| compound | case | theory | remark | A_iso(²⁹Si) [MHz] | axial component b of the ²⁹Si hyperfine tensor (A∥ = a + 2b) [MHz] |
|---|---|---|---|---|---|
| diamond cubic silicon | tantalum in an interstitial position (Ta_i), charge +2, spin 3/2, about Td symmetry, nucleus: Si with 4 Si at 2.35 to 2.44 Å and 1 Ta at 2.79 Å, 2.79 Å from the atom with the most spin, mean of 6 alike | r2SCAN on HSE06 geometries | sensitive to the k-mesh; the isotropic part lacks core polarization | -4.62 | -4.74 |
| 4H-silicon carbide | nitrogen in an interstitial position (N_i), 4H polytype, charge 0, spin 1/2, about Cs symmetry, nucleus: Si with 4 C at 1.79 to 1.88 Å, 1.79 Å from the atom with the most spin, mean of 2 alike | DD-PBE0 on HSE06 geometries | the isotropic part lacks core polarization | 32.2 | 0.82 |